Calculated properties

intermetallic YMgAl₂ (space group P4/mmm, no. 123) by r²SCAN → formation energy from the elements -0.36 eV/atom
BaMg4In2 (space group P42/mnm) by r²SCAN → plasma energy ħω_p 3.28 eV, rms electron group velocity at EF 4.29 ×10⁵ m/s, λ × ρ0 21.5 ×10⁻¹⁶ Ω m², minimum plasma energy ħω_p 3.23 eV, highest plasma frequency ωp in any direction 3.38 eV, figure of merit ρλ along the optimal transport axis 20.5 ×10⁻¹⁶ Ω m²